compound	space group	theory	electron mean free path λ at room temperature (r2SCAN, with any SOC correction) [nm]	phonon contribution to the electrical resistivity at room temperature [μΩ·cm]	r2SCAN resistivity of a square wire of width 8 nm at room temperature, including any spin-orbit correction [μΩ·cm]	electron Drude lifetime τ_D at room temperature from r2SCAN, with spin–orbit correction if any [fs]	r2SCAN electrical resistivity anisotropy ratio (max/min, including any SOC correction)	r2SCAN electron-phonon resistivity at room temperature in the lowest-resistivity direction, including any SOC correction [μΩ·cm]
CaIrSn2	Cmcm	the Boltzmann equation for a metal (on r2SCAN's electron-phonon coupling, with PBEsol's spin-orbit correction)	8.4	27.24	32.6	13.0	2.29	18.50